Computed values

* tetragonal MnGaRhO6 [P4_2nm]: r2SCAN+U g(E_F) 0.025 per eV per atom
* orthorhombic AgGaP2Se6 [Pbca]: r2SCAN+rVV10 Ag 4d orbital occupancy per atom 9.8, centre of gravity of the occupied Ag 4d states with respect to the top of the valence band -3.24 eV, Ga 4s orbital occupancy per atom 1.1, centre of gravity of the occupied Ga 4s states with respect to the top of the valence band -7.52 eV, Ga 4p orbital occupancy per atom 1.7, P 3p orbital occupancy per atom 3.0
* monoclinic BiNbO4 [C2]: r2SCAN+SOC SOC-induced valence-band spin splitting 32 meV, k-linear spin-splitting coefficient of the valence band 0.34 eV Å, conduction-electron spin splitting 99 meV, linear spin-splitting coefficient of the conduction band 0.57 eV Å
* rhombohedral CeUO4 [R-3m]: HSE06 theoretical E_g (direct) 1.66 eV
* monoclinic U3NpOs2 [Cm]: r2SCAN Np 5f orbital occupancy per atom 4.3, neptunium 5f band centre (filled states only, Fermi level at zero) -1.12 eV, Os 5d orbital occupancy per atom 6.6, osmium 5d band centre (filled states only, Fermi level at zero) -2.87 eV
* rhombohedral FeVF6 [R-3]: r2SCAN+U bulk/shear modulus ratio 0.78, longitudinal sound velocity 4.70 km/s, transverse sound velocity 3.23 km/s, mean acoustic wave velocity 3.52 km/s, Debye temperature T_D 451 K, lower limit of lattice thermal conductivity 1.2 W/m-K
* cubic Rb2NdPuO6 [Fm-3m]: r2SCAN atomic volume 16.7 Å³ per atom
* tetragonal CaPd2Si2 [P4/nmm]: r2SCAN shortest Pd–Si distance 2.45 Å, shortest Ca–Pd distance 3.17 Å
* tetragonal NiPdGa [P4/nmm]: r2SCAN interband imaginary permittivity ε″ at 0.5 eV 43, interband imaginary permittivity ε″ at 0.75 eV 32, interband imaginary permittivity ε″ at 1 eV 19, interband imaginary permittivity ε″ at 1.25 eV 14, interband imaginary permittivity ε″ at 1.5 eV 13, interband imaginary permittivity ε″ at 2 eV 17
* tetragonal LaMnC [P4/nmm]: r2SCAN+rVV10 g(E_F) 0.65 per eV per atom
* monoclinic Cs2GaBSe4 [C2]: r2SCAN+rVV10 B NQCC (absolute value) 0.099 MHz, highest ν_NQR(B) 0.050 MHz
* triclinic NbSe2Br2 [P-1]: HSE06 theoretical E_g (direct) 1.92 eV, theoretical band gap with SOC 1.85 eV
* monoclinic K2Bi8Se13 [C2/m]: r2SCAN+rVV10 electric field gradient V_zz at K -1.06 ×10²¹ V/m², (V_xx − V_yy)/V_zz at the K site 0.93, K NQCC (absolute value) 1.55 MHz, highest ν_NQR(K) 0.881 MHz
* monoclinic Am2O2Br [C2/m]: HSE06 theoretical VBM–CBM gap 0.30 eV
* GeVSe3 [P-1]: r2SCAN+rVV10 magnetization M 0.00 μB per atom
* monoclinic Ag3Au2In2 [C2/m]: r2SCAN atomic volume 18.8 Å³ per atom